Task: estimate the ωB97X-D3(BJ) result for gaseous SiI(NMe2)3⁺ (doublet, cation of: tris(dimethylamino)iodosilane).
Answer: largest N-Si-N angle 111 degrees